Calculations on a surface W atom (bonded to 10 W, and to Cl of the adsorbate; level with the adsorbate-free surface's top heavy atom; one of 4 alike) beside intact adsorbed Si2Cl6 on pristine tungsten (110) substrate (surface coverage 0.88 nm⁻²) with r²SCAN on r²SCAN+rVV10 geometries (remark: at best metastable, as a reacted form is lower) yield a ground-state Bader charge of W of 0.02 e and an atoms-in-molecules (AIM) charge on W with the core vacancy present and its charge counted of -0.55 e.